Calculated properties

- BaSrBr2I2 [Imma]: PBEsol atomic volume 35 Å³ per atom
- B2PAs [P-4m2]: r2SCAN atomic volume 13 Å³ per atom